Simulation summary

HSE06-D3(BJ)//r2SCAN+rVV10 gives the reaction Zr(CH3CN)2* + 4 F* → Zr vacancy + ZrF4(CH3CN)2(g) at a top Zr atom (originally bonded to 6 F; already out on the surface, 6.4 Å from its lattice site) on fluorinated monoclinic ZrO2(-111), with 18.0 F per nm² (in a rebuilt form of the surface, 1.33 nm² cell) (remark: not checked against measurements; a state may be metastable; includes a rearrangement of the surface; the surface has many rebuilt forms, and lower ones may exist; the surface is metastable, as it has a lower form) an energy to desorb the etch product of 4.03 eV.

ωB97M-V//r2SCAN+rVV10 gives the reaction Sn(NMe3)* + 4 F* → Sn vacancy + SnF4(NMe3)(g) at a top Sn atom (originally bonded to 6 F) on SnF₄(001) slab (1.65 nm² cell) (remark: not checked against measurements) an energy to desorb the etch product of 4.64 eV.

rev-vdW-DF2//r2SCAN+rVV10 gives the reaction Ga(OiPr)3* → Ga vacancy + Ga(OiPr)3(g) at a top Ga atom (originally bonded to 5 F) on GaF3(01-12) at its fivefold site (2.01 nm² cell) (remark: not checked against measurements; a state is an ion pair, not a neutral adsorbed molecule; a state may be metastable) an energy to desorb the etch product of 3.98 eV.

HSE06-D3(BJ)//r2SCAN+rVV10 predicts that the reaction Li(en)* + F* → Li vacancy + LiF(en)(g) (en = ethylenediamine) at a top Li atom (originally bonded to 5 F) on LiF(100) slab (1.18 nm² cell) (remark: not checked against measurements) has an energy to desorb the etch product of 3.68 eV.

rev-vdW-DF2//r2SCAN+rVV10 predicts that the reaction Zr(tfac)* + 3 F* → ZrF3(tfac)(g) (tfac = trifluoroacetylacetonate) at the added Zr atom (originally bonded to 6 F) on β-ZrF₄(100) with one additional formula unit of ZrF₄ (1.54 nm² cell) (remark: not checked against measurements) has an energy to desorb the etch product of 1.87 eV.

RPBE//r2SCAN+rVV10 gives the reaction HfH2* + 2 F* → Hf vacancy + HfH2F2(g) at a top Hf atom (originally bonded to 6 F) on HfF4(-111) (1.78 nm² cell) (remark: not checked against measurements) an energy to desorb the etch product of 1.61 eV.

HSE06-D3(BJ)//r2SCAN+rVV10 predicts that the reaction Mg(tfac)* + Cl* → Mg vacancy + MgCl(tfac)(g) (tfac = trifluoroacetylacetonate) at a top Mg atom (originally bonded to 5 Cl) on MgCl₂(101̄4) slab (1.56 nm² cell) (remark: not checked against measurements) has an energy to desorb the etch product of 2.90 eV.

r2SCAN+rVV10 gives the reaction In(tfac)2* + F* → In vacancy + InF(tfac)2(g) (tfac = trifluoroacetylacetonate) at a top In atom (originally bonded to 3 O and 3 F) on fluorinated bixbyite In2O3(111), with 3.4 F per nm² (1.78 nm² cell) (remark: not checked against measurements; a state may be metastable) an energy to desorb the etch product of 5.18 eV.